First-principles data

| formula | case | method | remark | result |
|---|---|---|---|---|
| Zn-on-Hf substitutional defect near the amorphous HfO2/amorphous InGaZn4O7 heterointerface | interface 1, depth 5.9 Å into a-HfO2, 6 oxygen neighbors | HSE06 | one site in one model; shallow levels aren't counted; includes a wider rearrangement of the stack | preferred charge state for a Fermi level at the valence band top of amorphous InGaZn4O7 0.00 e; q at E_F = E_CBM of amorphous InGaZn4O7 -2 e |
| S-decorated O vacancy near the interface of amorphous Al2O3 on amorphous InGaZn4O7 | d_int = 0.1 Å (in a-Al2O3, from interface #1) | HSE06 | one site in one model; shallow levels aren't counted; the defect moves or rebonds away from this site; includes a wider rearrangement of the stack; a more oxidized form may be more stable; a charge that is stable in HSE06 wasn't tried in r2SCAN; its depth differs with its charge | preferred charge state for a Fermi level at the valence band top of amorphous InGaZn4O7 6 e |